crystal	functional	remark	result
hexagonal Co (0001) covered by cubic LaZn (110)	r2SCAN+rVV10	-	work of separation 3.05 J m⁻²; closest atomic contact across the interface 2.45 Å; contact potential difference -1.90 eV
cubic SiGe (110) covered by tetragonal Hf3Ge (110)	r2SCAN+rVV10	this method failed a lab check: work of separation	work of separation 3.60 J m⁻²
hexagonal GdInO3 (10-10) covered by fcc Ag (100)	r2SCAN+rVV10	this method failed a lab check: work of separation	work of separation 1.01 J m⁻²
P42/mnm CrO2(110) on Fm-3m Cu(111), fit 3	r2SCAN+rVV10	-	work of separation 2.28 J m⁻²; closest atomic contact across the interface 1.91 Å; contact potential difference 1.09 eV
CuAu (101) on TaN-terminated ε-TaN-type TaN (11−21)	r2SCAN+rVV10	-	work of separation 2.57 J m⁻²; work of adhesion (capped at twice the metal surface energy) 2.57 J m⁻²; wetting angle θ 34.0 degrees; interfacial distance 2.10 Å
Fm-3m Co2MnAl(100) on Fm-3m Pd(100), fit 2	r2SCAN+rVV10	-	work of separation 5.19 J m⁻²; closest atomic contact across the interface 2.54 Å; contact potential difference -0.839 eV
α-SnWO4 (010) covered by c-BN (110)	r2SCAN+rVV10	-	work of separation 0.266 J m⁻²; closest atomic contact across the interface 2.46 Å; interfacial dipole 0.539 eV
R3m Sb2TeSe2(0001) on R-3c Al2O3(01-12), fit 2	r2SCAN+rVV10	-	work of separation 0.387 J m⁻²; closest atomic contact across the interface 3.06 Å; interfacial dipole -0.355 eV
half-Heusler NbFeSb (110) covered by fcc Cu (110)	r2SCAN+rVV10	this method failed a lab check: work of separation	work of separation 3.10 J m⁻²
Fm-3m LaBi(100) on R3m MoS2(0001)	r2SCAN+rVV10	this method failed a lab check: work of separation	work of separation 0.520 J m⁻²
orthorhombic Ca3VN3 (100) covered by scheelite CaWO4 (001)	r2SCAN+rVV10	-	work of separation 0.617 J m⁻²; closest atomic contact across the interface 2.47 Å; interfacial dipole 1.14 eV
hexagonal MoS2 (0001) covered by trigonal Ge2Sb2Te5 (0001)	r2SCAN+rVV10	-	work of separation 0.286 J m⁻²; closest atomic contact across the interface 3.55 Å; interfacial dipole -0.165 eV
Fddd InOF(100) on R-3c CaCO3(10-14)	r2SCAN+rVV10	-	work of separation 1.46 J m⁻²; closest atomic contact across the interface 2.13 Å; interfacial dipole 0.686 eV
F-43m InSb(110) on I41/amd YVO4(100)	r2SCAN+rVV10	-	work of separation 0.549 J m⁻²; closest atomic contact across the interface 2.35 Å; interfacial dipole 0.0279 eV
cubic CsPbF3 (100) covered by tetragonal Ti4O5 (001)	r2SCAN+rVV10	this method failed a lab check: work of separation	work of separation 1.21 J m⁻²
R-3m KLuS2(10-14) on R3m GeTe(11-20)	r2SCAN+rVV10	-	work of separation 0.427 J m⁻²; closest atomic contact across the interface 2.44 Å; interfacial dipole -0.779 eV
I-42m Cu2CdGeSe4(103) on I-42d CuGaSe2(103)	r2SCAN+rVV10	-	work of separation 1.28 J m⁻²; closest atomic contact across the interface 2.36 Å; interfacial dipole -0.569 eV
Ag (111) on CaO (001)	r2SCAN+rVV10	this method failed a lab check: a work of adhesion's change between two substrates	work of separation 0.740 J m⁻²; work of adhesion (capped at twice the metal surface energy) 0.739 J m⁻²; wetting angle θ 114 degrees
tetragonal CuGaSe2 (110) covered by rhombohedral RbTbSe2 (10-11)	r2SCAN+rVV10	-	work of separation 0.343 J m⁻²; closest atomic contact across the interface 2.42 Å; interfacial dipole -1.40 eV
hexagonal ZnO (0001)A covered by cubic BP (111)B	r2SCAN+rVV10	-	work of separation 3.73 J m⁻²; closest atomic contact across the interface 1.48 Å; interfacial dipole 1.94 eV
tetragonal Ba4As2O (101) covered by hexagonal Ti (10-10), lattice match 4	r2SCAN+rVV10	this method failed a lab check: work of separation	work of separation 1.73 J m⁻²
tetragonal Ga2AsP (112) [zincblende (110)] covered by cubic GaSb (110)	r2SCAN+rVV10	-	work of separation 0.746 J m⁻²; closest atomic contact across the interface 2.41 Å; interfacial dipole -0.272 eV
hexagonal CaAgP (10-10) covered by tetragonal TlSe (100)	r2SCAN+rVV10	-	work of separation 1.15 J m⁻²; closest atomic contact across the interface 2.32 Å; interfacial dipole 2.26 eV
tetragonal HfO2 (001) covered by monoclinic Ta2Se3 (10-1), lattice match 2	r2SCAN+rVV10	this method failed a lab check: work of separation	work of separation 0.336 J m⁻²
orthorhombic TlAgTe (100) covered by TiSi2-type RuAl2 (001), lattice match 2	r2SCAN+rVV10	-	work of separation 1.28 J m⁻²; closest atomic contact across the interface 2.62 Å; interfacial dipole 0.839 eV
tetragonal SnF4 (001) covered by tetragonal MgSiAs2 (001)	r2SCAN+rVV10	-	work of separation 1.99 J m⁻²; closest atomic contact across the interface 1.66 Å; interfacial dipole -1.90 eV
cubic LiBr (100) covered by spinel MgSc2S4 (100)	r2SCAN+rVV10	-	work of separation 0.354 J m⁻²; closest atomic contact across the interface 2.33 Å; interfacial dipole 1.53 eV
α-BaCu2S2 (100) covered by hexagonal MnTe (10-10), lattice match 2	r2SCAN+rVV10	-	work of separation 0.683 J m⁻²; closest atomic contact across the interface 2.36 Å; interfacial dipole 1.59 eV
cubic OsSi (110) covered by fcc Al (110)	r2SCAN+rVV10	this method failed a lab check: work of separation	work of separation 3.31 J m⁻²
fcc Cu (111) covered by cubic RhSi (110), lattice match 2	r2SCAN+rVV10	-	work of separation 2.96 J m⁻²; closest atomic contact across the interface 2.22 Å; contact potential difference 0.159 eV
antiperovskite Sr3BiN (100) covered by fcc Rh (100), lattice match 2	r2SCAN+rVV10	this method failed a lab check: work of separation	work of separation 1.83 J m⁻²
monoclinic Al2O3 (100) covered by cubic AuZn (110)	r2SCAN+rVV10	this method failed a lab check: work of separation	work of separation 0.456 J m⁻²